Calculated properties

1. monoclinic zirconia, Ir on the Zr site (IrZr), net spin 1 μB at charge -4 and 0 μB at charge -5: r²SCAN (remark: it has rearranged away from the named sites; one charge is never the lowest (negative U); the host also self-traps holes; from an extrapolated curve; such barriers missed their lab check, and real ones can be far lower) classical hole trapping barrier from configuration-coordinate potential energy curves, defect charge -5 before capture 1.92 eV
2. anatase TiO2 (space group I41/amd), Zn on Ti's site, net spin 2 μB at charge +2 and 1 μB at charge +1: HSE06 (remark: the same atoms are lower as another defect; the carrier changes its orbital on the way; from an extrapolated curve; such barriers missed their lab check, and real ones can be far lower) classical electron trapping barrier from configuration-coordinate potential energy curves, defect charge +2 before capture 0.45 eV
3. monoclinic HfO2 (space group P21/c), interstitial W, net spin 1 μB at charge -3 and 0 μB at charge -4: r²SCAN (remark: one charge is never the lowest (negative U); one charge would lose its carrier to a band; the carrier changes its orbital on the way; such barriers missed their lab check, and real ones can be far lower) classical electron trapping barrier from configuration-coordinate potential energy curves, defect charge -3 before capture 0.31 eV, Marcus-theory energy barrier to electron capture, initial charge -3 0.25 eV
4. wurtzite GaN (space group P63mc), B on Ga's site next to Ca on Ga's site, net spin 2 μB at charge +1 and 1 μB at charge 0: HISS (remark: the same atoms are lower as another defect; such barriers missed their lab check, and real ones can be far lower) classical hole trapping barrier from configuration-coordinate potential energy curves, defect charge 0 before capture 0.04 eV, Eb (Marcus), hole capture, q = 0 0.04 eV
5. corundum (alumina), Si on the Al site (SiAl), net spin 1 μB at charge -2 and 0 μB at charge -3: HISS (remark: one vibration describes it poorly; such barriers missed their lab check, and real ones can be far lower) classical electron trapping barrier from configuration-coordinate potential energy curves, defect charge -2 before capture 0.32 eV, Marcus-theory energy barrier to electron capture, initial charge -2 0.21 eV
6. beta-silicon nitride, B on the Si site neighboring C on the N site (BSi–CN), on the N site with 3 Si neighbours at a mean 1.73 Å, net spin 1 μB at charge +1 and 0 μB at charge 0: HSE06 (remark: from an extrapolated curve; such barriers missed their lab check, and real ones can be far lower) classical hole trapping barrier from configuration-coordinate potential energy curves, defect charge 0 before capture 0.13 eV, Eb (Marcus), hole capture, q = 0 0.04 eV
7. bixbyite indium oxide (space group Ia-3), Ru on the In site (RuIn), on the In site with 6 O neighbours at a mean 2.18 Å, net spin 2 μB at charge +1 and 1 μB at charge 0: HSE06 (remark: the carrier changes its orbital on the way; a real capture probably passes through an excited state; the host also self-traps holes; from an extrapolated curve; such barriers missed their lab check, and real ones can be far lower) classical hole trapping barrier from configuration-coordinate potential energy curves, defect charge 0 before capture 1.03 eV
8. HfZrO4 (space group Pc), Y on Zr's site next to interstitial H, net spin 1 μB at charge +1 and 0 μB at charge 0, in a metastable form at charge 0: DD-r2SCAN (remark: the same atoms are lower as another defect; the host also self-traps holes; from an extrapolated curve; such barriers missed their lab check, and real ones can be far lower) classical hole trapping barrier from configuration-coordinate potential energy curves, defect charge 0 before capture 0.02 eV, Eb (Marcus), hole capture, q = 0 0.03 eV